bare TiN(100) surface, reaction [C6H6N]* + SiH3(NSi2H6) → NSi2H6* + [C6H6N]SiH3 at a full inhibitor layer of aniline (bound by aniline → C6H6N* + ½ H2; 4.5 per nm²), 10 Pa gas pressure, 1.78 nm² cell
functional: transition-state theory on rev-vdW-DF2//r2SCAN+rVV10
remark: not checked against measurements; a higher saddle may lie on the way; from a constrained structure, not a true saddle; its electronic state is in doubt; other bonds change too; the top may be a constrained point on the way into the layer; with estimated vibrations
log10(net TOF / s⁻¹) at 150 °C, without competing reactions: -35.6
log10(net TOF / s⁻¹) at 250 °C, without competing reactions: -29.5
log10(net TOF / s⁻¹) at 350 °C, without competing reactions: -25.3

bare Ru(0001), reaction [C4H11O3Si]H* + Hf(NMe2)4 → [C4H11O3Si]Hf(NMe2)3* + HNMe2 (Hf(NMe2)4 = tetrakis(dimethylamido)hafnium) at a full inhibitor layer of butyltrihydroxysilane (bound by Si(nBu)(OH)3 → SiC4H11O3* + ½ H2; 5.1 per nm²), 1.57 nm² cell, gas at 10 Pa
functional: transition-state theory on optB88-vdW//r2SCAN+rVV10
remark: not checked against measurements; a product has no bond to the surface, and might desorb; an unconfirmed saddle; the separated products may be too high; with estimated vibrations
log10(net TOF / s⁻¹) at 150 °C, without competing reactions: -14.6
log10(net TOF / s⁻¹) at 250 °C, without competing reactions: -13.1
log10(net TOF / s⁻¹) at 350 °C, without competing reactions: -12.0

amorphous HfO2 with 6.7 OH per nm², reaction O-[C3H9Si]* + Hf(OiPr)4 → O-Hf(OiPr)3* + [C3H9Si]OiPr (Hf(OiPr)4 = tetraisopropoxohafnium) at a full inhibitor layer of (dimethylamino)trimethylsilane (bound by SiMe3(NMe2) + H* → SiC3H9* + C2H7N; 2.5 per nm²), 1.19 nm² cell, gas at 10 Pa
functional: transition-state theory on rev-vdW-DF2//r2SCAN+rVV10
remark: not checked against measurements; crowded by its periodic images; one patch of a glass that a learned potential made; with estimated vibrations
log10(net TOF / s⁻¹) at 150 °C, without competing reactions: -13.7
log10(net TOF / s⁻¹) at 250 °C, without competing reactions: -12.6
log10(net TOF / s⁻¹) at 350 °C, without competing reactions: -11.8

H-terminated Si(110) (one H per top-layer Si atom), reaction Mo(CO)6 → Mo(CO)5* + CO, 10 Pa gas pressure, 1.25 nm² cell
functional: transition-state theory on optB88-vdW//r2SCAN+rVV10
remark: r2SCAN+rVV10 missed its lab check on sticking probabilities
log10(net TOF / s⁻¹) at 150 °C, without competing reactions: -12.0
log10(net TOF / s⁻¹) at 250 °C, without competing reactions: -9.6
log10(net TOF / s⁻¹) at 350 °C, without competing reactions: -7.9
log10(net TOF / s⁻¹) at 450 °C, without competing reactions: -6.7

SiOCH model surface of methylated a-SiO2 (2.8 Si-CH3/nm², 1.4 OH/nm²), reaction [C4H10O3P]* + Ru(PhEt)(Et-chd) → [C4H10O3P]Ru(PhEt)* + Et-chd (Ru(PhEt)(Et-chd) = (1-ethyl-1,4-cyclohexadiene)(ethylbenzene)ruthenium) at a full inhibitor layer of butylphosphonic acid (bound by BuPO3H2 + OH* → PC4H10O3* + H2O; 0.7 per nm²), 10 Pa gas pressure, 1.45 nm² cell
functional: transition-state theory on r2SCAN+rVV10
remark: not checked against measurements; from a constrained structure, not a true saddle; one patch of a glass that a learned potential made; the constraint may raise the top; the products lie above the transition state; the slab may have a lower form; with estimated vibrations
log10(net TOF / s⁻¹) at 150 °C, without competing reactions: -27.9
log10(net TOF / s⁻¹) at 250 °C, without competing reactions: -23.0
log10(net TOF / s⁻¹) at 350 °C, without competing reactions: -19.7

bare Cu(111), reaction Si2Cl6 → Si(SiCl3)Cl2* + Cl* at a full inhibitor layer of aniline (bound by aniline → C6H6N* + ½ H2; 5.4 per nm²), 1.48 nm² cell, gas at 10 Pa
functional: transition-state theory on optB88-vdW//r2SCAN+rVV10
remark: not checked against measurements; a surface atom is drawn up, over an unknown barrier; from a constrained structure, not a true saddle; its electronic state is in doubt; the final products' energy is unknown; with estimated vibrations
log10(net TOF / s⁻¹) at 250 °C, without competing reactions: -23.3
log10(net TOF / s⁻¹) at 400 °C, without competing reactions: -18.2
log10(net TOF / s⁻¹) at 550 °C, without competing reactions: -14.8

amorphous Si3N4 with 4.3 NH2 and 4.3 NH per nm², reaction [C6H12BO2]* + Ru(tmm)(CO)3 → [C6H12BO2]Ru(tmm)(CO)2* + CO (Ru(tmm)(CO)3 = tricarbonyl(trimethylenemethane)ruthenium) at a full inhibitor layer of pinacolborane (bound by HBpin + H* → BC6H12O2* + H2; 1.7 per nm²), less one molecule per cell,, 1.16 nm² cell, gas at 10 Pa
functional: transition-state theory on r2SCAN+rVV10
remark: not checked against measurements; its edge-sharing tetrahedra may be unusually reactive; one patch of a glass that a learned potential made; the slab has a lower form; with estimated vibrations
log10(net TOF / s⁻¹) at 150 °C, without competing reactions: -15.9
log10(net TOF / s⁻¹) at 250 °C, without competing reactions: -12.9
log10(net TOF / s⁻¹) at 350 °C, without competing reactions: -10.8

bare W(110), reaction Mo(cht)(CO)3 → Mo(cht)(CO)2* + CO* (Mo(cht)(CO)3 = tricarbonyl(cycloheptatriene)molybdenum) at a full inhibitor layer of butanal (bound by butanal → C4H7O* + ½ H2; 4.0 per nm²), 1.48 nm² cell, gas at 10 Pa
functional: transition-state theory on optB88-vdW//r2SCAN+rVV10
remark: not checked against measurements; from a constrained structure, not a true saddle; the inhibitors move aside, over an unknown barrier; the product can fall back, so it assumes a further step that takes 1 s; with estimated vibrations
log10(net TOF / s⁻¹) at 150 °C, without competing reactions: -16.8
log10(net TOF / s⁻¹) at 250 °C, without competing reactions: -14.4
log10(net TOF / s⁻¹) at 350 °C, without competing reactions: -13.6